Compound, Symmetry, Theory, Remark, Formation energy [eV per atom]
PrAgAl3, I4mm, DFT-r2SCAN, -, -0.5
orthorhombic CuS₂TaO₇, Cmcm, rev-vdW-DF2, -, -1.6
tetragonal Ta₃Cu₄, I4/mmm, MS-B86bl, -, 0.1
Pd3InSn2, P6/mmm, MACE-MPA-0 (machine-learned potential), -, -0.5
tetragonal Mn₄Co₅, I4/mmm, optB88-vdW, doubtful: it includes the strain energy of another functional's geometry, 0.1
Sn2GeC5, Amm2, DFT-PBEsol, -, 1.1
Ti4Ru3Cu, C2/m, DFT-r2SCAN, -, -0.6
tetragonal AgCdPS₄, I-4, DFT (LDA), -, -0.5